Simulation summary

r2SCAN with HSE06 band edges gives the interface between Al₃Zr and a-HfO₂ (remark: a learned potential made the glass; doubtful) a p-type SBH of 4.42 eV.

r2SCAN+rVV10 with HSE06 band edges gives 1L-Bi₂Se₃ contacted by PtTe (remark: this method failed a lab check: a barrier's change between two contacts, against spectra) a p-type SBH of 1.39 eV.

r2SCAN with HSE06 band edges gives the interface between IrMg and a-Al₂O₃ (remark: a learned potential made the glass; doubtful) a p-type SBH of 4.95 eV.

r2SCAN with HSE06 band edges predicts that the interface between BaTi and a-HfO₂ (remark: a learned potential made the glass; doubtful) has a p-type SBH of 4.63 eV.